HSE06 hybrid DFT predicts that trigonal SiSSe (space group P3m1) has a calculated smallest direct gap of 2.251 eV. PET-OMat-S (machine-learned potential) predicts that an Ag substitutional on Mn (Ag_{Mn}) in hexagonal MnB2 (space group P6/mmm) (site fraction 1/8) has a substitution energy of 4.77 eV. DFT (PBEsol) predicts that the (110) facet of γ-CuBr (space group F-43m) (d_slab = 7.9 Å) (remark: doubtful: the cells may differ in a second way, such as a distortion that only some of them made, so their differences needn't come from the stated change) has an ionization energy of 5.33 eV. DFT (PBEsol) gives the (010) facet of orthorhombic Ta3B4 (space group Immm) (d_slab = 6.5 Å) a mean distance to the nearest neighbour of 2.019 Å, a distance between the film's outermost nuclei of 4.938 Å and a shortest distance between two atoms of 1.755 Å. DFT (PBEsol) gives cubic Li3Ag (space group Fm-3m) a density of states within about 0.4 eV of the Fermi level of 0.367 states/eV per atom. In experiments on Au2O3 (Fdd2), the formation enthalpy is -12.98 kJ/mol (298 K). DFT (PBEsol) gives orthorhombic Au2O3 (space group Fdd2) a formation energy of -0.12 eV/atom. DFT (PBEsol) predicts that the (100) surface of PtNiSi2 (space group Pmn21) (3.5 Å film) has a density of states within about 0.2 eV of the Fermi level of 0.716 states/eV per atom. DFT-LDA predicts that a two-dimensional crystal of tetragonal GeO (space group P4/nmm) (number of layers: 3) has an electron affinity of 4.08 eV. PW91 predicts that a La substitutional on Ca (La_{Ca}) (8-fold site) in monoclinic Ca2SrMgSi2 (space group P2_1/c) (site fraction 1/8) (remark: doubtful) has a net spin moment of the cell of 0.262 μB and a largest spin moment on one atom of 0.042 μB. DFT (PBEsol) gives trigonal Ga3AlIn2N6 (space group P31m) (remark: doubtful) a static dielectric constant of 11.4. Experimentally, Cs2O (R-3m) has an electron affinity of 0.6 eV (n-type). AM05 gives the (11-20) facet of rhombohedral Cs2O (space group R-3m) (d_slab = 10.7 Å) an electron affinity of 0.50 eV. r2SCAN+rVV10 gives cubic Zn4Se3S (space group Pm-3m) a formation energy of -0.58 eV/atom.